Simulation summary

r²SCAN run on Co substituting for Cu at the coincidence interface of Al-terminated θ-CuAl2(001) with Ti(0001), substituting on the most open Cu site, one solute atom per 1.08 nm², matched at 3:15 surface cells, rotated by 15°, Ti strained by 0.1% and -3.6% (remark: not checked against measurements; an idealized interface, with no sites tried inside the Ti; the partner has distorted; the host has moments that may be an artifact; the interface was relaxed in a higher electronic state) finished: segregation energy E_seg (zero: solute substituting in bulk CuAl2, negative: bound) = 0.17 eV